With DFT (PBEsol), we obtain for hexagonal WC (space group P-6m2) (-1.5% biaxial strain in the (0001) plane) an electronic density of states near the Fermi level (within about 0.2 eV) of 0.136 states/eV per atom, a strain energy of 13.38 meV/atom and a mean in-plane stress σ∥ (positive = tensile) of -14.53 GPa.
Calculations on bcc molybdenum (pressure: 5 GPa) with DFT (PBE) yield a unit cell dimension a of 3.140 angstrom, a calculated density of 10.30 g/cm3, a mean distance to the closest neighbouring atom of 2.719 angstrom, a smallest first-neighbour distance of molybdenum of 2.719 angstrom, a first-shell Mo bond distance (max.) of 2.719 angstrom and a volume strain εV of -1.845 %. In experiments on Mo (bcc, Im-3m) at ambient pressure, a = 3.14 Å (293 K). In experiments on Mo (cubic, Im-3m) at ambient pressure, the density is 10.2 g/cm³.
With DFT (PBEsol), we obtain for ordered Sc0.5Al0.5N (space group #160) ((10-10) plane strained biaxially by +1.5%, remaining dimensions unchanged) a static dielectric constant κ of 11.6.
Calculations on cobalt phosphorus trisulfide (space group #5) with rVV10 (remark: not the ground state; doubtful) yield a mean distance to the closest neighbouring atom of 2.158 angstrom, a lattice constant c of 6.401 angstrom and a mean distance d_avg of the 6 nearest atoms from the Co site of 2.356 angstrom.
Calculations on BaPbZr2O6 (space group #25) (+0.8% [001] uniaxial strain) with DFT (PBE) yield a strain energy of 0.392 meV/atom and a uniaxial stress (tension positive) of 0.986 GPa.
With PBE+U, we obtain for Ca3MnPtO6 (space group R-3c) a unit cell dimension a of 9.326 angstrom and a lattice constant c of 11.14 angstrom.
With SevenNet-0 (machine-learned potential), we obtain for NaLaHfPbO6 (space group #216) a mean atomic volume of 14.5 Å³ per atom.
With revTPSS, we obtain for Mn2P (space group P-62m) (no spin) (remark: doubtful: the average over energy may be far from the value at the Fermi level itself, and can even change the other way) an electronic density of states near the Fermi level (within about 0.2 eV) of 1.042 states/eV per atom.
Calculations on SnPtS4 (space group #10) ((001) biaxial strain, ε = +1%) with PBE+D3(BJ) yield a hole effective mass (harmonic mean over directions) of 0.539 m₀, a strain energy of 1.224 meV/atom and a mean in-plane stress σ∥ (positive = tensile) of 1.048 GPa.
With PET-MAD-S 1.6 (machine-learned potential), we obtain for ordered Ta0.5Nb0.5N (space group #187) ((0001) biaxial strain, ε = +1.5%) a mean atomic volume of 10.9 Å³ per atom.
Calculations on Mo5B6 (space group #65) ((010) biaxial strain, ε = +2%) with DFT (PBEsol) yield an electronic density of states near the Fermi level (within about 0.4 eV) of 0.427 states/eV per atom, a strain energy of 14.32 meV/atom and a mean in-plane stress σ∥ (positive = tensile) of 11.29 GPa.
With DFT (PBE), we obtain for platinum silicide (space group #198) a calculated density of 12.16 g/cm3, a mean distance to the closest neighbouring atom of 2.464 angstrom, a unit cell dimension a of 4.958 angstrom and a mean distance d_avg of the 13 nearest atoms from the Pt site of 2.914 angstrom. Measurements on PtSi (orthorhombic, Pnma) find a density of 12.4 g/cm³ (298 K).
Calculations on Ag5CuSn2 (space group #25) (-1.5% [100] uniaxial strain) with DFT (PBEsol) yield a first-shell Ag bond distance (max.) of 3.034 angstrom and an average transverse strain of 0.552 %.
With DFT (PBEsol), we obtain for B3BiAsSb (space group #156) a mean atomic volume of 17.2 Å³ per atom.
With HSE06@PBE, we obtain for Cd2ZnBr6 (space group #164) (using the Cd2ZnCl6 cell parameters) a calculated energy band gap of 3.95 eV.
Calculations on orthorhombic germanium monosulfide (ε = +2% along [010], all other strain components zero) with r2SCAN meta-GGA yield a calculated energy band gap of 1.45 eV. In the lab, unstrained GeS (Pnma) shows a band gap of 1.77 eV (298 K).
Calculations on Pb3ZrTi2O9 (space group #65) (pressure: 7.5 GPa) with r2SCAN meta-GGA yield a mean atomic volume of 12.5 Å³ per atom.
With DFT (PBEsol), we obtain for Li2TaNbO6 (space group #25) (remark: doubtful) a hole effective mass (harmonic mean over directions) of 1.701 m₀.
With PET-OMat-S (machine-learned potential), we obtain for Pt6FeNi7 (space group #123) (remark: without LO-TO splitting) a highest Γ-point phonon frequency of 243 cm⁻¹.
With r2SCAN meta-GGA, we obtain for HfSF2 (space group #123) a mean atomic volume of 20.7 Å³ per atom.
With DFT-LDA, we obtain for SrNbO2Te (space group #123) an electronic density of states near the Fermi level (within about 0.2 eV) of 0.404 states/eV per atom, an arithmetic mean of the Voigt and Reuss shear moduli of 44.37 GPa, a Young's modulus E in the Hill approximation of 117.6 GPa, a stiffness matrix element C11 of 270.2 GPa, a stiffness matrix element C12 of 131.2 GPa and a stiffness matrix element C13 of 24.47 GPa.
With r2SCAN meta-GGA, we obtain for MoReTe4 (space group P-6m2) a net spin moment of 0.16 Bohr magnetons per atom.
With DFT (PBEsol), we obtain for CoAgAl2 (space group P4/mmm) a formation energy per atom of -0.36 eV per atom.
With DFT-LDA, we obtain for La2PbTiO6 (space group #148) a hole effective mass (harmonic mean over directions) of 0.815 m₀.
Calculations on InB2N2P (space group #38) with DFT-LDA (remark: doubtful) yield an average electron effective mass of 0.36 m₀.
Calculations on ZrSSe (space group #12) (ε = +1.5% along [010], all other strain components zero) with PBE+D3(BJ) yield a strain energy of 1.964 meV/atom and a uniaxial stress (tension positive) of 1.785 GPa.
With PET-OMat-S (machine-learned potential), we obtain for Mg4TeO7 (space group #216) ((001) biaxial strain, ε = -2.4%) a strain energy of 5.570 meV/atom and a mean in-plane stress σ∥ (positive = tensile) of -2.827 GPa.
Calculations on IrCo3GeSi3 (space group R3) (at 7.5 GPa) with PW91 yield a mean atomic volume of 11.7 Å³ per atom.
Calculations on YSc4Al2N7 (space group I4mm) (-0.8% biaxial strain in the (100) plane) with DFT (PBE) yield a lattice constant c of 30.92 angstrom, a calculated density of 4.439 g/cm3, a mean distance to the closest neighbouring atom of 2.103 angstrom, a smallest first-neighbour distance of nitrogen of 2.006 angstrom, a first-shell N bond distance (max.) of 2.432 angstrom and a lattice strain Δd/d0 of the (100) planes of 0.410 %.
Calculations on ordered Ge0.3Si0.7 (space group #160) with DFT (PBEsol) yield an average electron effective mass of 0.26 m₀.
With r2SCAN meta-GGA, we obtain for Sr2HgB2O6 (space group #166) ((0001) plane strained biaxially by -3%, remaining dimensions unchanged) a mean distance to the closest neighbouring atom of 1.681 angstrom, a smallest first-neighbour distance of boron of 1.370 angstrom and a first-shell B bond distance (max.) of 1.370 angstrom.
Calculations on In2GaN3 (space group #36) (using the In2AlN3 cell parameters) with DFT (PBEsol) yield a calculated energy band gap of 0.42 eV.